Simulation summary

formula & symmetry & case & theory & remark & result \\
\hline
Ti$_{2}$MnRh$_{2}$AuAl$_{2}$ & P$\bar{4}$m2, tetragonal & - & r2SCAN meta-GGA & - & calculated E$_{g}$ 0.00 eV \\
Ti$_{3}$MoCo$_{2}$ & - & (101)-cut slab, ≈9-Å-thick layer, film plane {310} in the underlying cubic frame, outermost Co exchanged for Rh & DFT (PBEsol) & - & average nearest-neighbor distance ⟨d$_{NN}$⟩ 2.513 Å; distance between the outermost atomic planes 7.377 Å; minimum distance d$_{min}$ from a substitution site to any atom in the rest of the slab 2.458 Å \\
Sr2YCu3O6 & - & (101) film, about 11 Å thick (on the ordered crystal's own axes) & vdW-DF-C09 & - & work function 3.57 eV \\
Sc$_{6}$RhAs$_{2}$ (10$\bar{1}$0) & P$\bar{6}$2m, hexagonal & film 6.3 angstroms in thickness & HSE06 hybrid DFT & doubtful: it includes the strain energy of another functional's geometry & specific surface energy 0.92 J/m2 \\